Calculated properties

Crystal	Symmetry	Method	Volume [Å³ per atom]
In3GaAsSb3	R3m	r2SCAN meta-GGA	31.9